Simulation summary

Q: What does DFT (r2SCAN) give for H12 Pb1 Sn1 Sr2 (No. 148) (remark: doubtful: two programs disagree under PBEsol)?
A: The extinction coefficient k at 589 nm is 0.213 and the index of refraction at 193 nm is 1.733.

Task: estimate the hybrid DFT (HSE06) result for O7 S1 Sn4 (No. 146) (remark: doubtful).
Answer: extinction coefficient k at 589 nm 0.246